Computed values

K2PbI4 (#74) | PET-OMat-S (machine-learned potential) | formation energy per atom: -1.1 eV atom⁻¹
YAgCuCd (#216) | r²SCAN | average volume per atom: 20 Å3/atom